HSEsol run on (11-20) SnSi2CGe2 surface (space group P3m1, No. 156), 3.8-Å-thick slab finished: theoretical energy band gap = 1.18 eV